DFT-LDA gives tetragonal Pd<sub>2</sub>Cu<sub>2</sub>Sn in I4mm a volume per atom of 14.3 Å^3/atom.